First-principles data

1. ferroelectric orthorhombic HfO2, pair made of Si at the Hf position and Sr at the Hf position: r2SCAN pairing energy (> 0 is attractive) for (Si(Hf)-Sr(Hf))′′ from Si(Hf)^× + Sr(Hf)′′ 0.87 eV